Computed values

| Crystal | Space group | Theory | Volume [Å³ per atom] |
|---|---|---|---|
| trigonal Fe2Ni | P-3m1 | HSE06 | 12.2 |
| trigonal Ti3Mo2Cu | P-3m1 | EAM (force field) | 16.2 |